protonolysis reaction PtClI(CO)₂(g) + HI(g) → PtI₂(CO)₂(g) + HCl(g) by ωB97X-D3(BJ) -> Pt–Cl bond distance (reacting bond, first reactant) 2.29 Å, MBO(Pt–Cl) for the reacting bond in the first reactant 0.79, Hirshfeld charge of Pt in the first reactant 0.28 e, separation between the H and I atoms of the second reactant's reacting bond 1.61 Å, Mayer bond index for the H-I bond that reacts in the second reactant 0.99